Computed values

- gaseous SeH(hmds), name: (bis(trimethylsilyl)amido)hydridoselenium: ωB97X-D3(BJ) distance from the selenium centre to a ligand hydrogen atom 1.475 angstrom, R_Se–N 1.849 angstrom, θ_H-Se-N 98 °